First-principles data

Within r²SCAN, Si on Ga's site at the Ga core of the 90° Shockley partial in GaSb (F-43m) (Burgers vector 1/6⟨112⟩, line along ⟨110⟩, glide plane (111), core structure: glide set, with the double-period reconstruction, one defect per 17.3 Å of line) is found to have a distance from Si to its nearest atom (at the core, charge +1) of 2.50 Å, a Löwdin charge of Si (at the core, charge +1) of 0.02 e, a distance of its best site from the core's centre (charge +1) of 0.9 Å and an excess Voronoi volume of its best site in the clean core (charge +1) of -4.4 %.

Within r²SCAN, substitutional Si on the C site at the Lomer dislocation core in C (Fd-3m) (Burgers vector 1/2⟨110⟩, line along ⟨110⟩, glide plane (001), core structure: 5/7 ring, one defect per 10.1 Å of line) (remark: the crystal between the cell's cores is strongly sheared) is found to have a distance from Si to its nearest atom (at the core, charge 0) of 1.79 Å, a Löwdin charge of Si (at the core, charge 0) of 1.11 e, a distance of its best site from the core's centre (charge 0) of 1.4 Å and an excess Voronoi volume of its best site in the clean core (charge 0) of 29.4 %.

Si substituting for Ga at the Ga-core 60° perfect dislocation in gallium phosphide (GaP) (F-43m) (Burgers vector 1/2⟨110⟩, line along ⟨110⟩, glide plane (111), core structure: glide set, with a 5/7 ring and a single period, one defect per 15.4 Å of line) was studied in r²SCAN, where its distance from Si to its nearest atom (at the core, charge -1) equals 2.23 Å, its Löwdin charge of Si (at the core, charge -1) equals 0.16 e, its distance of its best site from the core's centre (charge -1) equals 1.1 Å and its excess Voronoi volume of its best site in the clean core (charge -1) equals 18.7 %.